First-principles data

Q: What does GGA-PBE give for ordered Zr$_{0.25}$Ti$_{0.75}$O$_2$ (No. 21) (sheared by +3.6% between the [100] and [010] axes)?
A: The min. Zr–1NN distance is 2.060 Å and the longest Zr–X distance (X = first-shell neighbor) is 2.127 Å.